Compound; Symmetry; Case; Theory; Result
NbSiAs; P4/nmm; spin-orbit: if heavy; r2SCAN; "phonon-limited resistivity at 300 K along the best direction in r2SCAN, with any correction for spin-orbit coupling 37.27 μΩ cm; ratio of the highest to the lowest resistivity by direction in r2SCAN, with any correction for spin-orbit coupling 1.38; phonon-limited resistivity at 77 K by Ziman's formula in r2SCAN, with any correction for spin-orbit coupling 5.26 μΩ cm; rise of the phonon-limited resistivity with temperature at 300 K in r2SCAN, with any correction for spin-orbit coupling 0.381 % per K; Drude lifetime of the electrons at 300 K in r2SCAN, with any correction for spin-orbit coupling 26.1 fs; plasma energy in r2SCAN, with any correction for spin-orbit coupling 2.14 eV"
CsLaSiO4; Pnma; -; r2SCAN; "density 5.43 g/cm³; energy above competing phases 68 meV/atom; cohesive energy 6.02 eV/atom"
C15 TaV2; Fd-3m; spin-orbit: if heavy; Eliashberg theory (on r²SCAN's linear response, with PBEsol's spin-orbit correction); "coherence length without defects 12 nm; spread of the superconducting gap over the Fermi surface in r2SCAN, with any correction for spin-orbit coupling 39 %; product of λ and the phonons' mean square energy in r2SCAN, with any correction for spin-orbit coupling 483 meV²"
Zn2W3O8; P213; -; r²SCAN+U; net moment 0.00 μB per atom
BiTiTaO6; Pna21; -; r²SCANh, of the electrons alone, at long wavelengths; "refractive index 2.402; birefringence 0.058"
CsGaSi7Te12; P1; -; HSE06; volume 45.4 Å³ per atom
(NF3)(CF4); R3m; -; r²SCAN+rVV10; "density 2.11 g/cm³; energy above competing phases 13 meV/atom; cohesive energy 3.42 eV/atom"
KBa2Sb2O7; I4/mmm; -; r2SCAN; energy of formation -2.14 eV per atom